First-principles data

When the (20$\bar{1}$) face of Ga$_2$Ti$_7$O$_6$ (C2/m) (top layer O, then 2 Ti) is calculated with DFT (r2SCAN), the work function Φ is 3.39 eV.